DFT-PBEsol run on CaCuH3 (Pm-3m) finished: density of states within about 0.4 eV of the Fermi level = 0.048 states/eV per atom
rVV10 run on alpha-gallium oxide, (0001) surface, 9.0 Å slab (remark: doubtful: it includes the strain energy of another functional's geometry) finished: surface energy = 1.44 J/m²